AlTa2C MAX phase in P63/mmc; TASK (remark: not checked against measurements); specific Sharvin conductance, (0001) plane: 0.232 ×10¹⁵ S/m²; specific Sharvin conductance, (10-10) plane: 0.628 ×10¹⁵ S/m²; specific Sharvin conductance, (11-20) plane: 0.648 ×10¹⁵ S/m²; specific Sharvin conductance, (10-11) plane: 0.621 ×10¹⁵ S/m²; mean ballistic G/A, averaged over all planes: 0.534 ×10¹⁵ S/m²
(2×2) phase of fcc-site O on Ir(111) at 1/4 ML coverage, Cl atom (bonded to Si, and to Ir of the surface) of intact adsorbed Si2Cl6, adsorbed at an areal density of 0.98/nm²; r2SCAN ΔSCF on r2SCAN+rVV10 geometries (remark: its lab check passed, but had no case like this; at best metastable, as a reacted form is lower); Fermi-referenced Cl 2p3/2 XPS binding energy calibrated to a single measured peak: 199.59 eV
clean monoclinic HfO2(-111) slab, Cl atom (bonded to Zr, and to Hf of the surface; one of 2 alike) of intact adsorbed ZrCl4, adsorbed at an areal density of 0.76/nm²; PBEsol ΔSCF on r2SCAN+rVV10 geometries (remark: not checked against measurements; partly dissociated, with a bond stretched by over 18%); ΔBE(Cl 2p3/2) vs. Cl bonded to Zr in ZrCl4(g): -2.23 eV
MoSi2 in I4/mmm, unsupported 0.68-nm-thick nanosheet with (110) faces, made, 3 layers of atoms, upper face decorated with ordered oxygen adatoms at an areal density of 5.6 nm⁻²; r²SCAN; O height above the topmost atom of the film: 1.17 Å; shortest O(ads)–Si interatomic distance: 1.81 Å; shortest O(ads)–Mo interatomic distance: 2.25 Å
c-Si, Ge–H defect pair (Ge_Si–H_i), total magnetic moment 0 μB for q = +1 and 1 μB for q = 0; DD-r2SCAN (remark: one charge is never the lowest (negative U)); (0/1+) donor level above the valence band: 0.89 eV; (0/1+) donor level below the conduction band: 0.25 eV
gas-phase reaction GeH2(NMe3) → GeH2 + NMe3; a collision-limit estimate on ωB97M-V//PBE0-D3(BJ) (remark: not checked against measurements); log10 of the upper-bound first-order rate constant (s⁻¹) in the high-pressure limit at 200 °C: 5.0; log10 of the upper-bound first-order rate constant (s⁻¹) in the high-pressure limit at 300 °C: 7.1; log10 of the upper-bound first-order rate constant (s⁻¹) in the high-pressure limit at 400 °C: 8.6
gas-phase reaction In(tBu)3 → In(tBu)2 + tBu; PBE0-D3(BJ); reactant In-C distance to the leaving group: 2.217 Å; summed Wiberg-Mayer bond order to the departing ligand: 0.76; compliance-based force constant of the bond that breaks: 153 N/m; Bader charge of the leaving ligand in the reactant: -0.39 e; non-ZPE-corrected dissociation energy to fragments in their unrelaxed geometries: 238 kJ mol⁻¹
polar orthorhombic (Pca21) Hf0.5Zr0.5O2 with Bi on 18.8% of the cation sites and compensating vacancies on 4.69% of the O sites, zero stress, single Hf13Zr13Bi6O61 SQS, single domain, axis 1 ∥ long axis, axis 3 ∥ P (fluorite reference); r2SCAN+rVV10 (remark: not checked against measurements); effective piezoelectric coefficient d33,f of a clamped film along c: -0.23 pm/V